Computed values

Calculations on a Zn atom (bonded to 3 O and 1 H; to 4 O without the defect; 1.71 Å from the defect) at an O vacancy holding one H (charge +1; as H on metal; the missing O was bonded to 1 Ga and 3 Zn; nearest metals Ga at 1.8 Å, Zn at 1.9 Å, Zn at 2.4 Å, Zn at 3.0 Å and Zn at 3.2 Å) in amorphous Ga-Zn oxide (Ga:Zn = 1:2) with HSE06 on r2SCAN geometries (remark: such values missed their lab check; a learned potential made the glass) yield a nuclear quadrupole coupling constant C_Q of ⁶⁷Zn of -33.4 MHz.

Calculations on a Zn atom (neighbours O at 1.97, 2.00 and 2.00 Å; H at 1.76 Å; nearest metal In at 3.08 Å; 1.76 Å from the defect) at an O vacancy holding two H (charge +2; as one H on metal and a hydroxyl; the missing O was bonded to 1 In and 3 Zn; nearest metals In at 2.0 Å, Zn at 2.1 Å, Zn at 2.3 Å, Zn at 2.8 Å and Zn at 3.1 Å) in amorphous indium gallium zinc oxide with an atomic ratio of In:Ga:Zn = 3:1:1 with HSE06 on r2SCAN geometries (remark: such values missed their lab check; a learned potential made the glass) yield a nuclear quadrupole coupling constant C_Q of ⁶⁷Zn of 20.2 MHz and an asymmetry ηQ of the quadrupole coupling tensor of 0.51.

Calculations on a Zn atom (bonded to 5 O at 1.90 to 2.43 Å) in amorphous indium gallium zinc oxide with an atomic ratio of In:Ga:Zn = 3:1:2 (defect-free, quenched sample 3) with r2SCAN (remark: such values missed their lab check; a learned potential made the glass) yield a nuclear quadrupole coupling constant C_Q of ⁶⁷Zn of -17.6 MHz and an asymmetry ηQ of the quadrupole coupling tensor of 0.28.

Calculations on a Zn atom (bonded to 4 O at 1.88 to 2.27 Å) in amorphous InGaZnO4 of low density (5.53 g/cm³) (defect-free, quenched sample 5) with HSE06 on r2SCAN geometries (remark: such values missed their lab check; a learned potential made the glass) yield a nuclear quadrupole coupling constant C_Q of ⁶⁷Zn of 36.7 MHz.

Calculations on a Zn atom (bonded to 4 O; 3.24 Å from the defect) at an O vacancy holding two H (charge 0; as two H on metals; the missing O was bonded to 2 In and 1 Zn; nearest metals In at 2.1 Å, In at 2.1 Å, Zn at 2.2 Å, In at 3.2 Å and Zn at 3.2 Å) in amorphous indium gallium zinc oxide with an atomic ratio of In:Ga:Zn = 5:1:3 with HSE06 on r2SCAN geometries (remark: such values missed their lab check; a learned potential made the glass) yield a nuclear quadrupole coupling constant C_Q of ⁶⁷Zn of -20.9 MHz.

With r2SCAN, we obtain for a Zn atom (bonded to 4 O at 1.90 to 2.09 Å) in amorphous indium gallium zinc oxide with an atomic ratio of In:Ga:Zn = 2:3:1 (defect-free, quenched sample 1) (remark: such values missed their lab check; a learned potential made the glass) a nuclear quadrupole coupling constant C_Q of ⁶⁷Zn of 25.6 MHz and an asymmetry ηQ of the quadrupole coupling tensor of 0.59.

Calculations on a Zn atom (bonded to 4 O at 1.97 to 2.08 Å) in non-crystalline In-Zn oxide of metal composition In:Zn = 1:3 (defect-free, quenched sample 2) with r2SCAN (remark: such values missed their lab check; a learned potential made the glass) yield a nuclear quadrupole coupling constant C_Q of ⁶⁷Zn of 13.7 MHz and an asymmetry ηQ of the quadrupole coupling tensor of 0.82.

Calculations on a Zn atom (bonded to 4 O at 1.89 to 2.05 Å) in amorphous In-Ga-Zn oxide (In:Ga:Zn = 2:2:1) (defect-free, quenched sample 2) with HSE06 on r2SCAN geometries (remark: such values missed their lab check; a learned potential made the glass) yield a nuclear quadrupole coupling constant C_Q of ⁶⁷Zn of -18.2 MHz.

Calculations on a Zn atom (bonded to 4 O at 1.88 to 2.07 Å) in amorphous indium gallium zinc oxide with an atomic ratio of In:Ga:Zn = 1:1:2 (defect-free, quenched sample 3) with r2SCAN (remark: such values missed their lab check; a learned potential made the glass) yield a nuclear quadrupole coupling constant C_Q of ⁶⁷Zn of -25.9 MHz and an asymmetry ηQ of the quadrupole coupling tensor of 0.34.

With LAK on r2SCAN geometries, we obtain for a Zn atom (bonded to 4 O and 1 H; to 5 O without the defect; 1.79 Å from the defect) at an O vacancy holding one H (charge +1; as H on metal; the missing O was bonded to 4 Zn; nearest metals Zn at 1.9 Å, Zn at 2.1 Å, Zn at 2.4 Å, Zn at 2.8 Å and Zn at 2.9 Å) in amorphous indium gallium zinc oxide with an atomic ratio of In:Ga:Zn = 1:1:4 (remark: such values missed their lab check; a learned potential made the glass) a nuclear quadrupole coupling constant C_Q of ⁶⁷Zn of -9.2 MHz.

Calculations on a Zn atom (bonded to 4 O; 2.37 Å from the defect) at an O vacancy (charge 0; the missing O was bonded to 4 Zn; nearest metals Zn at 1.5 Å, Zn at 1.6 Å, Zn at 2.3 Å, Zn at 2.4 Å and Zn at 3.6 Å) in non-crystalline Ga-Zn oxide of metal composition Ga:Zn = 1:5 with HSE06 on r2SCAN geometries (remark: such values missed their lab check; a learned potential made the glass) yield a nuclear quadrupole coupling constant C_Q of ⁶⁷Zn of 19.0 MHz.

Calculations on a Zn atom (bonded to 4 O at 1.91 to 2.13 Å) in amorphous indium gallium zinc oxide with an atomic ratio of In:Ga:Zn = 4:1:1 (defect-free, quenched sample 4) with LAK on r2SCAN geometries (remark: such values missed their lab check; a learned potential made the glass) yield a nuclear quadrupole coupling constant C_Q of ⁶⁷Zn of -27.3 MHz.

Calculations on a Zn atom (bonded to 4 O; 3.04 Å from the defect) at an O vacancy holding one H (charge -1; as H on metal; the missing O was bonded to 3 Ga; nearest metals Ga at 1.4 Å, Zn at 2.0 Å, Ga at 2.3 Å, Zn at 3.0 Å and Ga at 3.2 Å) in amorphous indium gallium zinc oxide with an atomic ratio of In:Ga:Zn = 1:2:1 with r2SCAN (remark: such values missed their lab check; a learned potential made the glass; metals trap two of the electrons, and in HSE06 such forms are almost never as stable as charge +1) yield a nuclear quadrupole coupling constant C_Q of ⁶⁷Zn of -19.8 MHz and an asymmetry ηQ of the quadrupole coupling tensor of 0.38.

With HSE06 on r2SCAN geometries, we obtain for a Zn atom (bonded to 4 O; 2.39 Å from the defect) at interstitial H (charge -1; as a hydroxyl; nearest metals In at 2.3 Å, Zn at 2.4 Å, Zn at 2.5 Å, Zn at 2.5 Å and Zn at 2.6 Å) in non-crystalline In-Zn oxide of metal composition In:Zn = 1:5 (remark: such values missed their lab check; a learned potential made the glass; metals trap two of the electrons, and in HSE06 such forms are almost never as stable as charge +1) a nuclear quadrupole coupling constant C_Q of ⁶⁷Zn of -17.5 MHz.

Calculations on a Zn atom (bonded to 4 O at 1.92 to 2.05 Å) (the higher in coupling of 2 such) in non-crystalline Ga-Zn oxide of metal composition Ga:Zn = 1:1 (defect-free, quenched sample 1) with LAK on r2SCAN geometries (remark: such values missed their lab check; a learned potential made the glass) yield a nuclear quadrupole coupling constant C_Q of ⁶⁷Zn of 14.8 MHz.

With LAK on r2SCAN geometries, we obtain for a Zn atom (bonded to 4 O; 3.83 Å from the defect) at interstitial H (charge +1; as a hydroxyl; nearest metals Zn at 2.5 Å, Zn at 2.6 Å, In at 2.7 Å, In at 3.0 Å and Zn at 3.3 Å) in amorphous In-Ga-Zn oxide (In:Ga:Zn = 5:1:6) (remark: such values missed their lab check; a learned potential made the glass) a nuclear quadrupole coupling constant C_Q of ⁶⁷Zn of -24.1 MHz.

Calculations on a Zn atom (bonded to 4 O at 1.89 to 2.20 Å) in amorphous In-Ga-Zn oxide (In:Ga:Zn = 2:1:1) (defect-free, quenched sample 4) with r2SCAN (remark: such values missed their lab check; a learned potential made the glass) yield a nuclear quadrupole coupling constant C_Q of ⁶⁷Zn of 27.9 MHz and an asymmetry ηQ of the quadrupole coupling tensor of 0.83.

With HSE06 on r2SCAN geometries, we obtain for a Zn atom (bonded to 4 O; 2.90 Å from the defect) at interstitial H (charge +1; as a hydroxyl; nearest metals In at 2.6 Å, In at 2.7 Å, Zn at 2.9 Å, In at 3.2 Å and In at 3.3 Å) in amorphous indium gallium zinc oxide with an atomic ratio of In:Ga:Zn = 4:2:3 (remark: such values missed their lab check; a learned potential made the glass) a nuclear quadrupole coupling constant C_Q of ⁶⁷Zn of 37.9 MHz.

With HSE06 on r2SCAN geometries, we obtain for a Zn atom (neighbours O at 1.87, 1.91, 1.96 and 2.12 Å; nearest metal In at 3.01 Å; 2.76 Å from the defect) at interstitial H (charge +1; as a hydroxyl; nearest metals In at 2.5 Å, In at 2.6 Å, Zn at 2.8 Å, In at 3.1 Å and Ga at 3.3 Å) in amorphous indium gallium zinc oxide with an atomic ratio of In:Ga:Zn = 10:1:1 (remark: such values missed their lab check; a learned potential made the glass; the sign means little, as η is near 1) a nuclear quadrupole coupling constant C_Q of ⁶⁷Zn of 25.6 MHz and an asymmetry ηQ of the quadrupole coupling tensor of 0.97.

Calculations on a Zn atom (bonded to 4 O at 1.94 to 2.07 Å) in amorphous In-Zn oxide (In:Zn = 1:1) (defect-free, quenched sample 4) with HSE06 on r2SCAN geometries (remark: such values missed their lab check; a learned potential made the glass) yield a nuclear quadrupole coupling constant C_Q of ⁶⁷Zn of 13.2 MHz.

Calculations on a Zn atom (bonded to 4 O; 3.88 Å from the defect) at an O vacancy holding one H (charge -1; as H on metal; the missing O was bonded to 1 In, 1 Ga and 2 Zn; nearest metals Zn at 1.4 Å, Ga at 1.6 Å, Zn at 2.3 Å, In at 2.4 Å and Ga at 3.4 Å) in amorphous indium gallium zinc oxide with an atomic ratio of In:Ga:Zn = 1:3:2 with LAK on r2SCAN geometries (remark: such values missed their lab check; a learned potential made the glass; it may ionize in a larger cell; metals trap two of the electrons, and in HSE06 such forms are almost never as stable as charge +1) yield a nuclear quadrupole coupling constant C_Q of ⁶⁷Zn of 33.0 MHz.

Calculations on a Zn atom (bonded to 5 O; 3.84 Å from the defect) at an O vacancy holding one H (charge +1; as H on metal; the missing O was bonded to 1 In, 1 Ga and 1 Zn; nearest metals Ga at 1.8 Å, Zn at 1.9 Å, In at 2.2 Å, In at 3.5 Å and Ga at 3.5 Å) in amorphous indium gallium zinc oxide with an atomic ratio of In:Ga:Zn = 2:1:2 with HSE06 on r2SCAN geometries (remark: such values missed their lab check; a learned potential made the glass) yield a nuclear quadrupole coupling constant C_Q of ⁶⁷Zn of 6.7 MHz.